First-principles data

At the GGA-PBE level, a 2D slab of V2MoReSeS7 (on the lattice of W2MoReSeS7) (remark: doubtful) shows an E_vac − E_VBM of 5.47 eV.
At the GGA-PBE level, a 2D slab of diphosphorus triselenide (+1% uniaxial strain in its plane, at right angles to a shortest lattice vector) (remark: doubtful: the k-points may have missed a band edge, or a crossing of bands) shows an E_vac − E_VBM of 5.36 eV.
According to revPBE, a 2D slab of phosphorus has an E_vac − E_VBM of 5.03 eV.
According to HSEsol, a 2D slab of ordered In0.5Ga0.5Te (remark: doubtful) has an E_vac − E_VBM of 5.87 eV.